## orthorhombic ordered MgS₀.₅Se₀.₅ (space group Pmc2₁)
PET-MAD-S 1.6 (machine-learned potential) results
V/N: 24.5 Å³/atom

## trigonal AuNiPdGe (space group P3m1)
WC results
remark: doubtful
electronic density of states near the Fermi level (within about 0.4 eV): 0.669 states/eV per atom

## molybdenum(IV) selenide, two-dimensional (2D) nanosheet, bilayer, one layer rotated by 180°, Se directly above Mo
PBE+D3(BJ) results
conduction band minimum below the vacuum level: 3.96 eV

## orthorhombic TiCoPtCu (space group Pmmm)
optB86b-vdW results
theoretical energy band gap: 0.00 eV

## cubic ScAg₂Al (space group Fm3̄m)
GGA-PBEsol results
electronic density of states near the Fermi level (within about 0.4 eV): 0.381 states/eV per atom

## cubic Nb₆IrAu (space group Pm3̄), superlattice with a 1 + 1 repeat
PET-MAD-S 1.6 (machine-learned potential) results
V/N: 17.4 Å³/atom

## tetragonal HfZrGeSiS₂ (space group P4̄m2), superlattice with a 2 + 2 repeat
PET-OMat-S (machine-learned potential) results
c44: 78.44 GPa

## orthorhombic HfTiN (space group Pmn2₁)
GGA-PBEsol results
remark: doubtful: it includes the strain energy of another functional's geometry
E_form: -1.39 eV/atom

## TaN (space group I41md)
SCAN results
average electron effective mass: 0.46 m_0

## PbBi₂Te₄, two-dimensional (2D) nanosheet, bilayer, 180° twist, Te above subsurface Te
rev-vdW-DF2 results
length of lattice vector a: 4.442 Å
mean nearest-neighbour distance: 3.145 Å
vertical height h between the lowest and highest atoms: 25.74 Å
vertical separation of the two layer centers: 14.33 Å

## orthorhombic Pd₂Fe₂CoPtNi₂ (space group Pmmm), superlattice with a 2 + 2 repeat
GGA-PBE results
V/N: 13.0 Å³/atom

## NbSSe, sheet, two layers, parallel, Se over a hollow
r²SCAN results
electronic density of states near the Fermi level (within about 0.2 eV): 0.877 states/eV per atom

## trigonal WMoS₂Te₂ (space group P3m1)
r2SCAN+rVV10 results
V/N: 21.4 Å³/atom

## orthorhombic PtNiZn₂ (space group Pmmm)
GGA-PBE results
electronic density of states near the Fermi level (within about 0.4 eV): 0.310 states/eV per atom
shear modulus (VRH average): 63.11 GPa
E_Hill: 167.2 GPa
highest Gamma-point phonon wavenumber of the calculated cell: 219.4 cm-1

## hexagonal FeNiGe (space group P6₃/mmc)
revPBE results
remark: doubtful: it includes the strain energy of another functional's geometry
E_form: -0.10 eV/atom

## SnSSe, two-dimensional (2D) nanosheet, bilayer, one layer rotated by 180°, S directly above Se
optB86b-vdW results
interlayer binding energy E_b of the two sheets: 0.203 J/m^2

## TiNbTa2Si8 (space group C222), 1 + 1 superlattice
PET-OMAD-S (machine-learned potential) results
E_form: -0.63 eV/atom

## LaScTaNbO8 (space group Cm), 1 + 1 superlattice
GGA-PBEsol results
E_form: -3.15 eV/atom

## tetragonal AlCdC₂Ni₆ (space group P4/mmm), superlattice with a 1 + 1 repeat
optB88-vdW results
remark: doubtful: it includes the strain energy of another functional's geometry
E_form: -0.14 eV/atom

## PtSSe, two-dimensional (2D) nanosheet, bilayer, one layer rotated by 180°, Se directly above Pt
PBE+D3(BJ) results
theoretical energy band gap: 0.63 eV

## tetragonal In₄P₂SbAs (space group P4̄m2), superlattice with a 1 + 1 repeat
GGA-PBEsol results
shear modulus (VRH average): 26.00 GPa
E_Hill: 67.57 GPa
c11: 95.36 GPa
c12: 29.29 GPa
c13: 44.34 GPa
c33: 79.50 GPa

## orthorhombic ZrMoGe₂Si₂ (space group Amm2)
PBE+SOC results
electronic density of states near the Fermi level (within about 0.4 eV): 0.410 states/eV per atom

## cadmium difluoride, two-dimensional (2D) nanosheet, 180°-twisted bilayer, F-on-F stacking
HSEsol results
theoretical lowest direct bandgap: 5.601 eV

## MgSiS3, sheet, two layers, parallel, S over S
DFT-LDA results
electronic density of states near the Fermi level (within about 0.2 eV): 0.323 states/eV per atom